| Crystal | Symmetry | System | Theory | Atomic RMSD from ideal lattice sites [Å] | Largest principal strain against the perfect crystal at equal volume (in any cell, uncertain by up to 2 points) [%] |
|---|---|---|---|---|---|
| Ru | #194 | random substitution of ruthenium by aluminum, 3.1 defects per 100 lattice sites | PBEsol | 0.02 | 0.2 |